DFT results

vacuum-separated ZrO2 (111) slab containing 6 cation planes and constructed from the non-centrosymmetric orthorhombic structure (space group Pca2_1), polar axis c, with 1 × (OH⁻ added on the positive face and H⁺ added on the negative face), doped with 1 Ti for Zr per 46 Å² cell, dopants in the middle layers; r²SCAN+rVV10 (remark: not checked against measurements); solution energy (taking up rutile TiO2 and giving off monoclinic ZrO2) 0.437 eV per Ti